Q: What does r²SCAN give for Ta4NbMo3 (Pmmm)?
A: The modulus of rigidity (G) is 57 GPa and the Young's modulus is 156 GPa.

Task: estimate the r²SCAN result for TaCoB (No. 189).
Answer: modulus of rigidity (G) 177 GPa and Young's modulus 441 GPa

Q: What does r²SCAN give for Fe<sub>6</sub>Ga<sub>2</sub>Al (No. 164)?
A: The modulus of rigidity (G) is 74 GPa and the Young's modulus is 193 GPa.

Q: What does r²SCAN give for RuRh<sub>4</sub> (No. 166)?
A: The modulus of rigidity (G) is 174 GPa and the Young's modulus is 436 GPa.

Task: estimate the r²SCAN result for La<sub>2</sub>FeSn<sub>4</sub> (No. 38).
Answer: modulus of rigidity (G) 35 GPa and Young's modulus 88 GPa

Q: What does r²SCAN give for Hf<sub>6</sub>CN<sub>2</sub> (No. 162)?
A: The modulus of rigidity (G) is 75 GPa and the Young's modulus is 197 GPa.

Task: estimate the r²SCAN result for AuCu3-type ScIn3 (Pm-3m).
Answer: modulus of rigidity (G) 24 GPa and Young's modulus 65 GPa

Task: estimate the r²SCAN+rVV10 result for orthorhombic ZnSnN<sub>2</sub> (No. 33).
Answer: modulus of rigidity (G) 69 GPa and Young's modulus 181 GPa

Q: What does r²SCAN give for NbNi<sub>6</sub>Te<sub>2</sub> (No. 107)?
A: The modulus of rigidity (G) is 52 GPa and the Young's modulus is 137 GPa.

Task: estimate the r²SCAN result for Ti<sub>2</sub>GeSi<sub>3</sub> (No. 20).
Answer: modulus of rigidity (G) 115 GPa and Young's modulus 271 GPa

Q: What does r²SCAN give for GdInO<sub>3</sub> (No. 194)?
A: The modulus of rigidity (G) is 61 GPa and the Young's modulus is 162 GPa.

Q: What does r²SCAN give for BiTi<sub>2</sub>O<sub>6</sub> (No. 162)?
A: The modulus of rigidity (G) is 84 GPa and the Young's modulus is 217 GPa.